Within LDA, Ge substituting for In in Pd3In (space group Pm-3m) (1 in 8) (remark: doubtful: it includes the strain energy of another functional's geometry) is found to have an energy of substitution of 0.2 eV.
In substituting for Ga (site 4 of 7) in Ga7AlSe5S3 (space group P3m1) (1 in 21) was studied in SevenNet-l3i5 (machine-learned potential) (remark: doubtful: it includes the strain energy of another functional's geometry), where its energy of substitution equals 0.1 eV.
A Bi<sub>Sn</sub> center (site 1 of 3) in Sn<sub>3</sub>Ge<sub>5</sub> (space group Pmm2) (1 of 12 replaced) was studied in HSE06, where its energy of substitution equals 1.0 eV.
Ti substituting for Sb in KB2SbO6 (space group R-3) (1 in 4) was studied in rMS-RPBEl (remark: doubtful: it includes the strain energy of another functional's geometry), where its energy of substitution equals -2.9 eV.
Mn substituting for Pt in NaPt3O4 (space group Pm-3n) (1 in 12) was studied in PBEsol, where its energy of substitution equals -2.3 eV.
A S<sub>O</sub> center (site 1 of 4) in Zn<sub>2</sub>SiO<sub>4</sub>-V (1 of 16 replaced) was studied in HSE06, where its energy of substitution equals 4.4 eV.
A Sn<sub>Bi</sub> center in Rb<sub>2</sub>KAu<sub>3</sub>Bi<sub>2</sub> (space group R-3m) (1 of 8 replaced) was studied in PBEsol (remark: doubtful), where its energy of substitution equals 0.2 eV.
A Cd<sub>Si</sub> center in B20 RuSi (1 of 16 replaced) was studied in r2SCAN, where its energy of substitution equals 3.2 eV.
Rb substituting for Ba in KBaSb (space group P63/mmc) (1 in 12) was studied in MACE-MPA-0 (machine-learned potential), where its energy of substitution equals 1.2 eV.
A Br<sub>Cl</sub> center in KClF<sub>2</sub> (space group R-3m) (1 of 8 replaced) was studied in AM05 (remark: doubtful: it includes the strain energy of another functional's geometry), where its energy of substitution equals -0.4 eV.
Within r2SCAN, Ta substituting for Mo (next to 2 Mo, 8 Pt and 2 W) in WMoPt2 (space group Pm) (1 in 8) is found to have an energy of substitution of -0.6 eV.
A Ga<sub>In</sub> center (site 1 of 2) in CuZn<sub>3</sub>InS<sub>5</sub> (space group P1) (1 of 4 replaced) was studied in PBEsol, where its energy of substitution equals -0.3 eV.
Within PET-OMat-S (machine-learned potential), an Er<sub>Y</sub> center in YRhH<sub>6</sub> (space group R-3m) (1 of 4 replaced) is found to have an energy of substitution of 0.2 eV.
Within HSE06, P substituting for S in K2Li2SSe (space group P4mm) (1 in 4) is found to have an energy of substitution of 3.3 eV.
Within r2SCAN, P substituting for N (next to 1 In, 2 Sc and 3 Y) in Y3Sc3In2N8 (space group P2/m) (1 in 16) is found to have an energy of substitution of 2.5 eV.
Ta substituting for Ti in Ti2NbSn (space group P4/mmm) (1 in 16) was studied in PET-OMat-S (machine-learned potential), where its energy of substitution equals 0.5 eV.
A P<sub>Se</sub> center (site 2 of 3) in Pb<sub>3</sub>SnSSe<sub>3</sub> (space group Pmm2) (1 of 12 replaced) was studied in r2SCAN+rVV10 (remark: doubtful: the cells may differ in a second way, such as a distortion that only some of them made, so their differences needn't come from the stated change), where its energy of substitution equals 1.3 eV.
Within r2SCAN+D3(BJ), a P<sub>Se</sub> center (site 1 of 4) in In<sub>3</sub>GaSe<sub>4</sub> (space group P-6m2) (1 of 24 replaced) is found to have an energy of substitution of 1.5 eV.
A Ga<sub>Ge</sub> center in Sc<sub>3</sub>ZnAl<sub>3</sub>Ge<sub>2</sub> (space group P31m) (1 of 6 replaced) was studied in SCAN+rVV10 (remark: doubtful: it includes the strain energy of another functional's geometry), where its energy of substitution equals 0.2 eV.
Within revTPSS, an Al<sub>Si</sub> center in K<sub>2</sub>SiP<sub>2</sub> (space group Ibam) (1 of 6 replaced) (remark: doubtful: it includes the strain energy of another functional's geometry) is found to have an energy of substitution of 0.3 eV.
Within PBEsol, Ga substituting for Sn in SnTiO3 (space group P-1) (1 in 6) (remark: doubtful: it relaxed to a cell whose proportions differ from the given one's by over 8%) is found to have an energy of substitution of 0.8 eV.
A P<sub>Se</sub> center (3-fold site) in LaRh<sub>6</sub>Se<sub>8</sub> (space group R-3) (1 of 16 replaced) was studied in PBEsol, where its energy of substitution equals 0.0 eV.
A Si<sub>Ga</sub> center in Ti<sub>6</sub>Ga<sub>2</sub>N (space group P4/mmm) (1 of 8 replaced) was studied in LDA (remark: doubtful: it includes the strain energy of another functional's geometry), where its energy of substitution equals -0.3 eV.
Within r2SCAN, an In<sub>Sn</sub> center in Pd<sub>7</sub>Sn (space group Fm-3m) (1 of 4 replaced) is found to have an energy of substitution of 0.1 eV.
A Zn<sub>Mg</sub> center in Ca<sub>2</sub>MgS<sub>3</sub> (space group P-3m1) (1 of 4 replaced) was studied in MACE-MPA-0 (machine-learned potential), where its energy of substitution equals 2.0 eV.
Within HSE06, Pt substituting for Cu in Ag5Cu (space group P-3m1) (1 in 4) is found to have an energy of substitution of -0.5 eV.
Within r2SCAN+rVV10, a Hf<sub>Ca</sub> center in Ca<sub>2</sub>Pd<sub>2</sub>Si (space group Fdd2) (1 of 12 replaced) (remark: doubtful: it includes the strain energy of another functional's geometry) is found to have an energy of substitution of 1.5 eV.
Within r2SCAN, N substituting for O in Nb2O2F3 (space group C2/c) (1 in 8) is found to have an energy of substitution of 2.5 eV.
A Zr<sub>Hf</sub> center in HfRuPdGa (space group I-4m2) (1 of 8 replaced) was studied in r2SCAN+D3(BJ), where its energy of substitution equals 0.1 eV.
A Cl<sub>Se</sub> center (site 2 of 3) in Ge<sub>4</sub>SSe<sub>3</sub> (space group Pc) (1 of 12 replaced) was studied in LDA (remark: doubtful: it includes the strain energy of another functional's geometry), where its energy of substitution equals -0.4 eV.
Within PBEsol, a W<sub>Hf</sub> center (site 2 of 2) in Hf<sub>3</sub>Ta<sub>4</sub>C<sub>7</sub> (space group P-1) (1 of 6 replaced) is found to have an energy of substitution of 2.5 eV.
Within PBEsol, a Ru<sub>Ir</sub> center in Ti<sub>2</sub>IrAl<sub>3</sub> (space group P6<sub>3</sub>/mmc) (1 of 6 replaced) is found to have an energy of substitution of 0.9 eV.